With ωB97M-V//r²SCAN+rVV10, we obtain for NH₃ adsorbate on non-crystalline InGaZnO₄ with an areal density of 6.9 OH groups per nm² (intact molecule, surface coverage 0.86 nm^-2) (remark: not checked against measurements; one small patch, and a learned potential made the glass; the surface is metastable, as it has a lower form) an adsorption energy (negative if bound) of -0.98 eV.
With RPBE//rev-vdW-DF2, we obtain for AlH(CH₃)₂ on the mixed aluminum/nickel-terminated NiAl (110) surface (remark: the same calculation in rev-vdW-DF2 missed its lab check) an adsorption energy E_ads (negative = bound) of -1.06 eV and a formation energy w.r.t. Al(s) + CH₄(g) + H₂(g) of 0.75 eV.
With RPBE-D3//r²SCAN+rVV10, we obtain for CHF₃ on the fully Si–H terminated 4H-SiC(0001) surface (intact molecule, surface coverage 1.02 nm^-2) (remark: not checked against measurements) an adsorption energy (negative if bound) of -0.13 eV.
Calculations on adsorbed ZrCl₄ on a bare α-Al₂O₃ (0001) surface (intact molecule, surface coverage 0.73 nm^-2) with RPA@PBEsol//r²SCAN+rVV10 (remark: not checked against measurements) yield an adsorption energy (negative if bound) of -4.04 eV.
Calculations on hexafluoroacetylacetone (enol) adsorbed on fluorinated monoclinic HfO2(-111), with 18.3 F per nm² (intact molecule, surface coverage 0.76 nm^-2) with RPBE-D3//r²SCAN+rVV10 (remark: not checked against measurements; the surface is metastable, as it has a lower form; a bond of the surface opens) yield an adsorption energy (negative if bound) of -0.35 eV.
Calculations on adsorbed CF₂ on bare Rh(111) (intact molecule, surface coverage 1.01 nm^-2) with rev-vdW-DF2 (remark: the same calculation in r2SCAN+rVV10 missed its lab check) yield an adsorption energy (negative if bound) of -2.72 eV.
Calculations on Pt(MeCp)Me3 adsorbed on bare Ge(100), with buckled dimers (p(2×2)) (intact molecule, surface coverage 0.78 nm^-2) with rev-vdW-DF2//r²SCAN+rVV10 (remark: the same calculation in r2SCAN+rVV10 missed its lab check; partly dissociated, with a bond stretched by over 18%; at best metastable, as a reacted form is lower in r2SCAN+rVV10) yield an adsorption energy (negative if bound) of -1.33 eV.
Calculations on SiF3I adsorbed on Si-terminated tetragonal MoSi2(112) with r²SCAN+rVV10//rev-vdW-DF2 (remark: the same calculation in rev-vdW-DF2 missed its lab check) yield an adsorption energy E_ads (negative = bound) of -0.40 eV and an E_f (vs. HF(g), SiH₄(g), HI(g), H₂(g)) of -5.13 eV.